Simulation summary

## rhombohedral YInCO (R-3m)
HSEsol results
computed Eg (direct): 1.240 eV